compound & space group & functional & remark & result \\
\hline
TaBe2B2 & I4/mmm & PBEsol, harmonic & - & lowest non-acoustic phonon frequency at Γ using the PBEsol functional (negative values denote imaginary modes) 339 1/cm; GGA-PBEsol frequency of the top Gamma-point phonon excluding the LO shift 829 1/cm; lowest cell-doubling zone-boundary phonon frequency from PBEsol (imaginary frequencies given as negative) 111 1/cm; PBEsol frequency of the most unstable phonon mode (negative, or 0 if no mode is unstable) 0 1/cm; maximum phonon frequency (PBEsol) 829 1/cm; ⟨ωph⟩ from PBEsol 480 1/cm \\
LiSbO2 & C2/c & r2SCAN+rVV10 & without LO-TO splitting & highest optical phonon frequency at Γ 614 1/cm \\
monoclinic Pb3(PO4)2 & C2/c & r2SCAN+rVV10 & - & pressure coefficient of the mean refractive index 19.23 10⁻³ per GPa; maximum stress-optic constant C 20.6 per TPa; maximum M2 (longitudinal acoustic mode) 30.36 10⁻¹⁵ s³/kg; largest Brillouin scattering figure of merit n⁷p²/ρv 402.5 10⁻⁹ m² s/kg \\
Na2PbSnF6 & R3 & PBEsol & - & calculated density 5.01 g/cm³ \\
AgTaNbS4 & P3m1 & r2SCAN+rVV10 & - & calculated VBM–CBM gap 0.00 eV \\
CsTa2O5F & Imma & r2SCAN+rVV10 & - & magnetization M 0.00 μB per atom \\
BaC4O4 & I4/mcm & r²SCAN & - & electronic dielectric constant 3.17 \\
AgMoO2(AsO4) & Pna2_1 & r2SCAN with independent particles and HSE06's gap, where absorption reaches 1 per μm & - & photon energy at which the absorption coefficient reaches 1 μm⁻¹ 3.47 eV \\